rhombohedral Sc2Au3In2 [R-3m], fixed Sc2Rh3In2 cell
functional: r²SCAN
density of states within about 0.2 eV of the Fermi energy: 0.525 states/eV per atom

tetragonal NiCu2Zn3 [P4/mmm]
functional: r²SCAN
density of states within about 0.2 eV of the Fermi energy: 0.343 states/eV per atom
ħω_p,c: 8.585 eV
direction-averaged resistivity scaling figure of merit (ρ0λ): 8.268 10⁻¹⁶ Ω m²
ρ0λ within the basal plane: 8.666 10⁻¹⁶ Ω m²
product of resistivity and electron mean free path along the c direction: 7.573 10⁻¹⁶ Ω m²

tetragonal FeCu2Ga4 [I4/mmm], fixed FeCu2Al4 cell
functional: HSE06
remark: doubtful: the cells may be in different spin or electronic states, so their differences needn't come from the stated change
density of states within about 0.2 eV of the Fermi energy: 0.222 states/eV per atom

WCuAl4 [P4/mmm]
functional: r2SCAN+SOC
density of states within about 0.2 eV of the Fermi energy: 0.420 states/eV per atom

orthorhombic GeNb3C3Sn [Pmm2], biaxially strained by +1.5% in the (001) plane, cell otherwise fixed
functional: HSE12s
density of states within about 0.2 eV of the Fermi energy: 0.381 states/eV per atom

cubic Y2PtCu [Fm-3m]
functional: r²SCAN
density of states within about 0.2 eV of the Fermi energy: 0.585 states/eV per atom
average Fermi velocity: 5.815 10⁵ m/s
G_Hill: 38.09 GPa
E_VRH: 101.2 GPa
C11: 149.5 GPa
C12: 72.93 GPa

orthorhombic Nb2TaMo3 [Cmm2]
functional: r²SCAN
density of states within about 0.2 eV of the Fermi energy: 0.714 states/eV per atom
Drude plasma energy ħω_p averaged over directions: 6.862 eV
direction-averaged resistivity scaling figure of merit (ρ0λ): 7.709 10⁻¹⁶ Ω m²

Heusler MnCo2Si [Fm-3m]
functional: r²SCAN
density of states within about 0.2 eV of the Fermi energy: 0.279 states/eV per atom
average Fermi velocity: 5.636 10⁵ m/s
near-EF spin polarization: 99.03 %
largest atomic spin magnetic moment: 3.149 Bohr magnetons
lab value: ordered moment = 3.6 μB (L21, for Mn)